Computed values

We ran SevenNet-0 (machine-learned potential) on the (0 1 0) surface of Ga2AlP2As in Cm (3.9 Å film) and found that its surface energy is 0.57 J/m2.
When the (0 0 1) surface of PdAs2 (palladium diarsenide) in C2/c (5.3 Å film) is calculated with PET-OMat-S (machine-learned potential), the surface energy is 0.96 J/m2.
We ran PET-OMAD-S (machine-learned potential) on a Si substitutional on Al in Ga4Al2P5N in C2 (1 in 6) and found that its substitution energy is 0.72 eV.
When a neutral S-on-Se antisite defect (site 1 of 3) in ordered NbS0.5Se1.5 in P-6m2 (36-atom cell) is calculated with GFN1-xTB (tight binding), the density of states within about 0.4 eV of the Fermi level is 1.064 states/eV per atom.
We ran DFT-PBEsol on the (11-20) surface of CdHgSSe in R3m (4.2 Å film) and found that its surface energy is 0.24 J/m2.
When a neutral Ga vacancy in GaNbS2Se2 in Pm (24-atom cell, from the pure elements) is calculated with r2SCAN+D3(BJ), the formation energy is 2.56 eV.
We ran CHGNet 0.3.0+D3(BJ) (machine-learned potential) on a sheet of tetradymite-type Sb2SeTe2 in R-3m (1 layer) and found that its cleavage energy is 0.39 J/m2.
We ran DFT-PBEsol on the (1 0 0) surface of LaPd2Sb2 in P4/nmm (7.0 Å film) and found that its density of states within about 0.2 eV of the Fermi level is 0.522 states/eV per atom.
We ran DFT-PBEsol on Sc3PO7 in R3m and found that its lattice constant a is 8.290 Å and its lattice constant c is 7.200 Å.
We ran DFT-PBE on the (11-20) surface of ordered Mg0.5Zn0.5Se in P3m1 (4.1 Å film) and found that its mean distance to the nearest neighbour is 2.432 Å, its distance between the film's outermost nuclei is 2.554 Å and its shortest distance between two atoms is 2.404 Å.
We ran DFT-PBEsol on ordered Ta0.5Nb2.5N5 in Cm and found that its density is 6.446 g/cm³, its mean distance to the nearest neighbour is 1.987 Å, its lattice constant a is 10.23 Å, its lattice constant b is 3.869 Å, its lattice constant c is 10.23 Å and its β of the conventional cell is 90.07 °.
When Hf2ZrS3Se3 in Cm is calculated with PET-OMAD-S+D3(BJ) (machine-learned potential), the bulk modulus is 45 GPa.